Computed values

Formula & Space group & System & Functional & Remark & Result \\
\hline
Al2GaP3 & Cmc2_1, No. 36 & interstitial H & r²SCAN & - & relaxation volume Ω_rel of an interstitial hydrogen atom 10.1 Å³; net spin moment change of the simulation cell after inserting one hydrogen atom 0.00 μB \\
half-Heusler IrTaGe & - & interstitial H & BEEF-vdW & in a cell of 12 atoms & relaxation volume Ω_rel of an interstitial hydrogen atom 2.1 Å³ \\
Pd2SrAs2 & P4/mmm, No. 123 & interstitial H & r²SCAN & - & relaxation volume Ω_rel of an interstitial hydrogen atom 2.4 Å³; net spin moment change of the simulation cell after inserting one hydrogen atom 0.00 μB \\
magnesium boronitride (Mg3BN3) & P4/mmm, No. 123 & interstitial H & r²SCAN & in a cell of 28 atoms & relaxation volume Ω_rel of an interstitial hydrogen atom -3.3 Å³ \\
HfMgSi2O7 & Imma, No. 74 & interstitial H & r²SCAN & - & relaxation volume Ω_rel of an interstitial hydrogen atom 4.2 Å³; net spin moment change of the simulation cell after inserting one hydrogen atom 1 μB \\
Sc2Te3 & Fddd & interstitial H & r²SCAN & - & relaxation volume Ω_rel of an interstitial hydrogen atom -3.6 Å³; net spin moment change of the simulation cell after inserting one hydrogen atom 0.00 μB \\
AlCd2LiTe4 & I-4, No. 82 & interstitial H & r²SCAN & - & relaxation volume Ω_rel of an interstitial hydrogen atom 17.1 Å³ \\
Cd3MgTe4 & I-42m, No. 121 & interstitial H & r²SCAN & - & relaxation volume Ω_rel of an interstitial hydrogen atom 16.7 Å³; net spin moment change of the simulation cell after inserting one hydrogen atom 0.99 μB \\